First-principles data

| compound | space group | system | method | work function [eV] |
|---|---|---|---|---|
| FrVTe2 | C2/c, monoclinic | (100) surface plane, slab thickness = 11.3 Å | PBEsol | 3.37 |
| ordered InP0.6As0.4 | R-3m, rhombohedral | (11-20) surface plane, slab thickness = 7.8 Å | LDA | 4.98 |
| Pb8Te | I4/mmm, tetragonal | (001) surface plane, slab thickness = 7.5 Å | HSEsol | 3.90 |
| RuNi3Cu2 | P3m1, trigonal | (11-20) surface plane, slab thickness = 5.1 Å | PBEsol | 4.55 |
| Pt8PdAl2 | C2/m, monoclinic | (001) surface plane, slab thickness = 11.9 Å | r2SCAN+SOC | 4.94 |
| YNi2Zn4 | - | (100) slab, ~10 Å thick, indexed on the ordered crystal's axes, outermost Zn replaced by Ag | HSE06 | 4.00 |
| MgIr4 | - | (110) slab, parent-cubic {210} orientation, thickness of about 13 Å, with replacement of the outermost iridium by ruthenium | PBEsol | 4.83 |
| NiFe | - | (110) slab, parent-cubic {100} orientation, thickness of about 9 Å, with replacement of the outermost iron by cobalt | vdW-DF-cx | 4.47 |
| Zr4RhGa | I422, tetragonal | (100) surface plane, slab thickness = 16.6 Å | HSE12 | 3.31 |
| RuB2 | - | (100) film, about 10 Å thick, with Ir for the outermost Ru | PBEsol | 5.29 |
| Ca3Mg3In2Ga | - | (10-10) slab, ~14 Å thick, indexed on the ordered crystal's axes, outermost Ca replaced by Sr | r2SCAN | 2.93 |
| Zr8C3N2 | C2/m | (110) surface, 5.6 Å film | r2SCAN | 3.26 |